Computed values

At the r2SCAN meta-GGA level, Ta<sub>2</sub>NbRu (Fm-3m) shows a magnetization M of 0.0 μB/atom.
According to r2SCAN+rVV10, PtPbBi (F-43m) has a magnetization M of 0.0 μB/atom.
According to r2SCAN meta-GGA, cadmium carbodiimide (R3m) has a magnetization M of 0.0 μB/atom.
According to DFT (PBEsol), CaMgAu (I4/mmm) has a magnetization M of 0.0 μB/atom.
At the r2SCAN+D4 level, AsPS3 (P1) shows a magnetization M of 0.0 μB/atom.
At the r2SCAN+rVV10 level, Li<sub>2</sub>ZnO<sub>2</sub> (P4<sub>2</sub>/nmc) shows a magnetization M of 0.0 μB/atom.
According to HSE06 hybrid DFT, CdGaAlTe4 (I-4) has a magnetization M of 0.0 μB/atom.
According to r2SCAN+rVV10, CaMgSiO4 (I-4) has a magnetization M of 0.0 μB/atom.
At the r2SCAN meta-GGA level, BaHfN<sub>2</sub> (P6<sub>3</sub>/mmc) shows a magnetization M of 0.0 μB/atom.
According to DFT (PBE), Na<sub>2</sub>PtIn (F-43m) has a magnetization M of 0.0 μB/atom.
According to DFT (PBEsol), Na<sub>5</sub>AgTe<sub>3</sub> (I-4m2) has a magnetization M of 0.0 μB/atom.
At the r2SCAN meta-GGA level, Cs<sub>2</sub>Na<sub>2</sub>HgSe<sub>2</sub> (P3m1) shows a magnetization M of 0.0 μB/atom.
At the r2SCAN meta-GGA level, Cs<sub>4</sub>ThO<sub>4</sub> (C2/m) shows a magnetization M of 0.0 μB/atom.
According to r2SCAN meta-GGA, Mn<sub>2</sub>PtZn (I4/mmm) has a magnetization M of 0.0 μB/atom.
At the DFT (PBE) level, YRS (I4/mmm) shows a magnetization M of 0.0 μB/atom.
At the HSE06+D3 level, Lu<sub>2</sub>SiBr<sub>2</sub> (P-3m1) shows a magnetization M of 0.0 μB/atom.
According to r2SCAN meta-GGA, SrPbF<sub>5</sub> (Cmcm) has a magnetization M of 0.0 μB/atom.
According to r2SCAN meta-GGA, LaBeSiH (P4/nmm) has a magnetization M of 0.0 μB/atom.
According to r2SCAN+rVV10, KB2F7 (Cm) has a magnetization M of 0.0 μB/atom.
At the DFT (PBEsol) level, NbBC (Cmcm) shows a magnetization M of 0.0 μB/atom.
At the r2SCAN meta-GGA level, ordered InI<sub>0.5</sub>Br<sub>0.5</sub> (Pmmn) shows a magnetization M of 0.0 μB/atom.
According to r2SCAN meta-GGA, WC-type molybdenum mononitride (P-6m2) has a magnetization M of 0.0 μB/atom.
According to rev-vdW-DF2, WOSCl<sub>6</sub> (P1) has a magnetization M of 0.0 μB/atom.
At the r2SCAN meta-GGA level, LiPtTe (P6<sub>3</sub>mc) shows a magnetization M of 0.0 μB/atom.